Calculated properties

Cr2RbO6 (#227) by PET-OMat-S (machine-learned potential) => frequency of the lowest Γ-point optical mode (negative values denote imaginary frequencies) -482.7 cm-1
Ge5Si (#44), (001) biaxial strain, ε = +1% by SevenNet-0 (machine-learned potential) => frequency of the lowest Γ-point optical mode (negative values denote imaginary frequencies) 68.98 cm-1
MoSSe (#164), +3% strain applied along the [0001] axis by PBE+D3(BJ) => frequency of the lowest Γ-point optical mode (negative values denote imaginary frequencies) 25.86 cm-1, orientationally averaged electronic relative permittivity εr,∞ 12.92
HfZrH2 (#25) by PET-OMat-S (machine-learned potential) => frequency of the lowest Γ-point optical mode (negative values denote imaginary frequencies) 44.25 cm-1